InGa2Te3 (space group C2/m), (001) surface; r2SCAN+rVV10; surface formation energy 0.09 J/m²
CaCoSi (calcium cobalt silicide) (space group Pnma, No. 62); r2SCAN; formation energy -0.33 eV per atom
Sr<sub>3</sub>CuO<sub>2</sub>(O<sub>2</sub>)<sub>2</sub> (space group P2<sub>1</sub>/c, No. 14), (100) facet; r2SCAN+U; surface formation energy 0.49 J/m²
AlTi<sub>2</sub>O<sub>5</sub>F (space group I4/m, No. 87); r2SCAN; density 3.69 g/cm^3; decomposition energy ΔE<sub>d</sub> (compound minus competing phases) 52 meV per atom; cohesive energy (E<sub>coh</sub>) 6.47 eV per atom
perovskite LaScO<sub>3</sub>, (001) facet; r2SCAN; surface formation energy 1.31 J/m²
Sc<sub>5</sub>SbSe<sub>4</sub> (space group Immm, No. 71); r2SCAN; total magnetic moment per atom 0.00 μB per atom
Bi2Sb2SiO8 (space group Pcca); HSE06; theoretical minimum vertical gap between the valence and conduction bands 2.91 eV; theoretical band gap with SOC 2.81 eV
K<sub>2</sub>BiS<sub>2</sub> (potassium bismuth sulfide) (space group P-1, No. 2); r2SCAN+rVV10; formation energy -0.99 eV per atom
chalcopyrite AgInSe2 (space group I-42d), interstitial H; a hydrogen-like model (on r2SCAN's band mass) (remark: a hydrogen-like estimate); donor ionization energy 0.01 eV; min(E<sub>T</sub> − E<sub>V</sub>, E<sub>C</sub> − E<sub>T</sub>) for the deepest defect level 0.01 eV
AgTeO3 (space group R-3); r2SCAN; formation energy -0.68 eV per atom
Mg<sub>2</sub>Cr<sub>8</sub>Pd<sub>9</sub>Pt<sub>4</sub>Ag (space group P4/mmm, No. 123); r2SCAN; maximum atomic magnetic moment μ<sub>max</sub> 3.20 μB; μ<sub>0M</sub> 0.00 T; Fermi-level spin polarization magnitude 0.00 %; magnetic energy difference ΔE = E<sub>other</sub> − E<sub>FM</sub> (lowest-energy other order) -331 meV per magnetic atom
Mn2SnO6 (space group Pbcn); r2SCAN; shear modulus G 122 GPa; Young's modulus E 309 GPa